| Crystal | Functional | Remark | W$_{sep}$ (work of separation) [J/m²] |
|---|---|---|---|
| (21-31) twin boundary in zirconium with the hexagonal close-packed structure | RPBE | not checked against measurements; may depend on the cell's size; the boundary is a wide layer | 2.56 |